Formula, Theory, Permittivity at 633 nm (ε1), Permittivity at 633 nm (ε2)
double perovskite Sr₂MgOsO₆, r²SCAN, 5.2, 0.11